First-principles data

Within r2SCAN+rVV10, 2-atom Ru cluster on α-cristobalite SiO₂(101) with 4.9 F per 100 Å² (remark: this method missed its lab check; reactions weren't searched for, so a lower one may exist) is found to have an energy of a surface-bond-breaking form relative to the ground-state intact form of -0.81 eV.
Within r2SCAN+rVV10, a cluster of 4 Mn atoms on a MoS₂ monolayer (remark: this method missed its lab check; reactions weren't searched for, so a lower one may exist) is found to have an energy of a surface-bond-breaking form relative to the ground-state intact form of -2.22 eV.